Calculated properties

We ran rev-vdW-DF2 on an ordered monolayer of the carboxylic acid C12H24O3 (R-COOH → RCOO* + ½ H2, R = 11-hydroxyundecyl) on bare Ta(110) surface (4.35 molecules/nm², 1 per cell) (remark: this kind of calculation missed its lab check; such changes were mostly too negative; a carboxylate has bent over, and binds through its carbon too) and found that its coating-induced work function change is -1.19 eV. We ran PBEsol on HSE06 geometries on an Ag_Zn-N_O pair in wurtzite ZnO (charge +1, spin 1/2, about Cs symmetry, nucleus: N with 1 O at 1.27 Å, 1 Zn at 1.99 Å and 1 Ag at 2.12 Å, part of the defect and with the most spin) (remark: this charge is never the stable one; the ground state is unsure) and found that its ¹⁴N isotropic hyperfine coupling constant is 17.2 MHz, its axial part b of the ¹⁴N hyperfine interaction (A∥ = a_iso + 2b) is 32.4 MHz, its ¹⁴N NQCC is 2.31 MHz and its ∫(ρ↑ − ρ↓) dV over the atom's Voronoi cell is 0.707 electrons. When a V_O-V_O pair in HfZrO4 (No. 7) (Hf2Zr2-coordinated O site (⟨d⟩ 2.19 Å) and Hf2Zr2-coordinated O site (⟨d⟩ 2.19 Å), net magnetization 0 μB at charge 0, 1 μB at charge -1, charge 0 in a metastable form) is calculated with HSE06 + one-dimensional multiphonon theory (remark: one charge is never the lowest (negative U); such values missed their lab check badly, and real capture can be far faster), the electron capture cross-section σ_n at room temperature via direct multiphonon emission, defect charge q = 0 before capture is 6e-15 cm², the electron capture cross-section σ_n at 150 K via direct multiphonon emission, defect charge q = 0 before capture is 9.4e-15 cm², the electron capture cross-section σ_n at 450 K via direct multiphonon emission, defect charge q = 0 before capture is 4.4e-15 cm², the electron capture coefficient C_n at room temperature by direct multiphonon capture, initial charge state 0 is 5.2e-08 cm³/s and the thermal activation energy of σ_n near 300 K, electron capture at q = 0 is -0.02 eV. When an O atom (bonded to 2 In and 1 Ga; 2.98 Å from the defect) at an O vacancy holding one H (charge +1; as H on metal; the missing O was bonded to 1 In and 2 Ga; nearest metals Ga at 1.9 Å, Ga at 2.5 Å, In at 2.6 Å, In at 2.9 Å and Ga at 3.6 Å) in indium gallium oxide (amorphous, 2 In per 1 Ga) is calculated with DFT (r2SCAN) (remark: such values missed their lab check; a learned potential made the glass), the electric quadrupole coupling constant C_Q of the O-17 nucleus is 4.14 MHz and the EFG asymmetry parameter η is 0.59. We ran hybrid DFT (HSE06) on the point defect B_i in beta-Si3N4 (chemical potentials referenced to the elemental phases) (remark: a lower state may be missing; not checked against measurements) and found that its E_f(q = -4, E_F = E_VBM) is 23.04 eV. We ran rev-vdW-DF2 on one Sn atom filling a single Si vacancy in the uppermost plane of the Ni/Si-terminated NiSi (010) facet (axes chosen so that b < a < c) (remark: this method missed its lab check on pure metals) and found that its substitutional energy of Sn at the Si site (reference states: crystalline α-Sn and Si) is -0.49 eV and its segregation energy E_seg with respect to the same type of site at a depth of 5.0 Å (negative if this site is favoured) is -1.80 eV. When nickel on the gallium sublattice at the P-core 30° Shockley partial dislocation in GaP (No. 216) (Burgers vector 1/6⟨112⟩, line along ⟨110⟩, glide plane (111), core structure: glide set, with its core atoms paired along the line, one defect per 15.4 Å of line) is calculated with DFT (r2SCAN) (remark: this method missed its lab check in Si; includes the potential of a charged line, which depends on the cell), the dislocation binding energy of the defect with charge -1, positive if attractive is 0.79 eV and the dislocation binding energy of the defect with charge -2, positive if attractive is 1.06 eV. We ran ωB97M-V//r2SCAN+rVV10 on the reaction OH* + AcOH → OAc* + H2O (surface group's replacement) on La2O3 (0001) (hexagonal, hydroxylated, 10.0 OH/nm²) (in-plane supercell area 1.20 nm²) (remark: not checked against measurements; the product isn't quite the equation's) and found that its E_rxn (separated products vs. separated reactants) is -0.86 eV, its ΔE_rxn from the separated reactants to the adsorbed products, prior to desorption is -1.16 eV and its desorption energy of the gaseous product is 0.30 eV. We ran DD-RSH-CAM on the point defect Ga_C in Si2CN4 (No. 41) (remark: this charge state isn't settled) and found that its nearest-neighbour Ga–N distance, charge state +3 is 1.85 Å, its gallium displacement from the lattice site in the +3 charge state is 2.33 Å, its nearest-neighbour Ga–N distance, charge state +2 is 1.85 Å, its gallium displacement from the lattice site in the +2 charge state is 1.84 Å, its nearest-neighbour Ga–N distance, charge state +1 is 1.78 Å and its gallium displacement from the lattice site in the +1 charge state is 1.01 Å. We ran DFT (r2SCAN) on a F_O-Hf_Si pair in α-quartz SiO2 (net spin moment: 0 μB for charge +1, 1 μB for charge 0, metastable defect configuration for charge 0) (remark: it has rearranged away from the named sites; one charge is never the lowest (negative U); one vibration describes it poorly; from an extrapolated curve; such values missed their lab check) and found that its Huang–Rhys factor for lattice relaxation after the charge-state change +1 → 0, evaluated in charge state 0 is 91. We ran CCSD(T)//ωB97X-D3(BJ) on the gas-phase oxygen atom transfer reaction Pt(CH2CHCH2)2 + N2O → PtO(CH2CHCH2)2 + N2 (remark: the same calculation in ωB97M-V missed its lab check on activation energies; a far lower saddle may exist; its basis overbinds saddles with such heavy atoms, so the barrier is probably too low) and found that its 298 K activation enthalpy for the singlet channel measured from the separated-reactant asymptote is 183.3 kJ/mol. We ran DFT (r2SCAN) on Fe dopant on the Ge lattice site at the Shockley partial with 30° between its line and Burgers vector in Ge (No. 227) (Burgers vector 1/6⟨112⟩, line along ⟨110⟩, glide plane (111), core structure: glide set, with its core atoms paired along the line, one defect per 16.1 Å of line) and found that its d_NN(Fe), bulk, q = -1 is 2.41 Å, its Löwdin atomic charge on Fe in the bulk (q = -1) is 1.01 e and its Hirshfeld moment on the Fe atom in the bulk crystal (q = -1) is 3.52 μB. When gaseous SbCl2(OiPr) (name: dichloro(isopropoxo)antimony) is calculated with G0W0@ωB97X-D3(BJ)//ωB97X-D3(BJ) (remark: not checked against measurements), the binding energy of the occupied level numbered 20 from the HOMO, degenerate sets counted once is 25.4 eV and the binding energy of the occupied level numbered 21 from the HOMO, degenerate sets counted once is 30.8 eV. When the reaction Si-O + H2 → Si-H + H-O of one molecule with one Si-O bond in ZrSiO4 in non-crystalline form (at one 1.67 Å bond picked for a low product, with the attacked Si bonded to 4 O, and the leaving O to 1 Si and 2 Zr at angles of 98° and 105° to the bond, with the molecule beside it, before it reacts) is calculated with r2SCAN+rVV10 (remark: a learned potential made the glass), the Si···O separation of the attacked centre and the leaving atom is 1.67 Å, the interatomic distance from the attacked Si center to the attacking H of the reacting molecule is 2.90 Å, the attacking hydrogen–transferred hydrogen separation is 0.75 Å and the O(leaving)–H(transferred) distance is 2.94 Å. We ran ωB97X-D3(BJ) on the transition state of the gas-phase ligand exchange Rh(acac)(cod) + BCl3 → Rh(cod)Cl + BCl2OC(CH3)(CHC(CH3)(O)) (singlet path, step 2 of 2; acac: acetylacetonate, cod: 1,5-cyclooctadiene) and found that its B–O separation for the bond created by the reaction is 1.37 Å and its boron-oxygen bond order from Mayer analysis for the bond that the reaction forms is 1.29. When the reaction MoHCp(CO)3* → MoH(CO)3* + (Cp)* on Mo(110) precovered with 11.4 O per nm² (slab cell with a surface area of 1.75 nm²) is calculated with RPBE//rev-vdW-DF2 (remark: the layer has a lower arrangement that the search missed; the barrier may be far too high, as the path may not begin at the reactant's lowest pose; the layer rearranges into a higher form than its reference, and a lower one may exist; DFT didn't follow the whole path; the clean surface's value is doubtful), the ΔΔE_TS (covered − clean, each vs. gas phase) is 4.46 eV. When the reaction P=O + HCl → P(Cl)-OH of one molecule with one P=O bond in Si28B6P4O75 glass (a borophosphosilicate with Si, B and P in the atomic proportions 14:3:2) (for one 1.45 Å P=O bond chosen for a low-energy transition state, attacked P bonded to 4 O, double-bonded O to 1 P) is calculated with rev-vdW-DF2 on r2SCAN+rVV10 geometries (remark: the same calculation in r2SCAN+rVV10 missed its lab check on reaction energies; the glass is a bond-switching model), the reaction energy ΔE referenced to the isolated molecule and the bare glass, negative if favorable is 0.33 eV. We ran ωB97M-V/SMD//B3LYP-D4 with no outer waters on the aqueous conversion of [Hg(NH2OH)(OH)(H2O)2]⁺ (distorted seesaw, singlet, ligand bound by 1 amine N, protonated at O on N) to [Hg(NH2OH)(OH)]⁺ (linear, singlet, ligand bound by 1 amine N, protonated at O on N) (balanced by liquid water; ligand, in any protonation state: hydroxylamine) (remark: not checked against measurements) and found that its standard Gibbs energy change at 25 °C is -6.5 kJ/mol. When a Si dangling bond (backed by one Ge, one O and one Si) near the interface of SiO2 on Si0.5Ge0.5(001) strained to Si (0.7 Å into the Si0.5Ge0.5 from interface 2, total charge 0, reaction: Si-H + H2O → Si-OH + H2) is calculated with HISS + transition-state theory with a kT/h prefactor (remark: one path at one site in one model; the bonds that change differ from those named; an end point may not be fully relaxed; not checked against measurements), the log10 of the ZPE-corrected forward rate constant in s⁻¹ at 125 °C is -7.5, the log10 of the ZPE-corrected forward rate constant in s⁻¹ at 400 °C is 1.1, the zero-point-corrected log10 of the reverse reaction rate in s⁻¹ at 125 °C is -7.6 and the zero-point-corrected log10 of the reverse reaction rate in s⁻¹ at 400 °C is 1.0. We ran rev-vdW-DF2 on Rh(CH2CHCH2)(CO)2* dissociation into Rh(CH2CHCH2)(CO)* and CO* on Rh(211) with 7.5 preadsorbed NH per nm² (slab cell with a surface area of 1.07 nm²) (remark: this method missed its lab check on clean surfaces' barriers; the layer rearranges into a higher form than its reference, and a lower one may exist; an earlier saddle may be higher) and found that its activation energy (E_a) relative to the adsorbed reactant state is 0.12 eV, its transition-state energy referenced to the vapor-phase reactant is -2.08 eV and its ΔΔE_TS (covered − clean, each vs. gas phase) is 2.11 eV. We ran PBEsol on HSE06 geometries on a Si_Hf-W_Hf pair in baddeleyite-type HfO2 (charge -1, spin 1/2, about C1 symmetry, nucleus: Hf with 7 O at 2.05 to 2.26 Å, 3.37 Å from the atom with the most spin) (remark: may be spin-contaminated) and found that its ∫(ρ↑ − ρ↓) dV over the atom's Voronoi cell is 0.009 electrons. We ran ωB97M-V/SMD//B3LYP-D4 with no outer waters on [Ce(H2PO2)(H2O)7]2+ in water (dodecahedral, doublet, ligand bound by 1 O; ligand, in any protonation state: hypophosphite) and found that its IAO-derived charge on the cerium atom is 1.52 e, its Σq_IAO over the H2PO2 ligand is -0.58 e, its mean IAO fragment charge per aquo ligand is 0.15 e, its IAO charge on the most positive H is 0.431 e and its Ce spin population is 1.01. We ran ωB97X-D3(BJ) on gaseous ZrCl3(hmds)⁺ (doublet, cation of: (bis(trimethylsilyl)amido)trichlorozirconium) and found that its vibrational zero-point energy is 6.365 eV. We ran DFT (r2SCAN) on a Zn atom (neighbours O at 1.93, 1.99 and 1.99 Å; H at 1.66 Å; nearest metal Zn at 2.82 Å; 1.66 Å from the defect) at an O vacancy holding one H (charge -1; as H on metal; the missing O was bonded to 1 In and 3 Zn; nearest metals In at 1.5 Å, Zn at 1.8 Å, Zn at 1.9 Å, Zn at 2.2 Å and In at 3.3 Å) in indium zinc oxide (amorphous, 1 In per 3 Zn) (remark: such values missed their lab check; a learned potential made the glass; it may ionize in a larger cell; metals trap two of the electrons, and in HSE06 such forms are almost never as stable as charge +1; the sign means little, as η is near 1) and found that its ⁶⁷Zn quadrupolar coupling constant C_Q is -18.9 MHz and its EFG asymmetry parameter η is 0.93.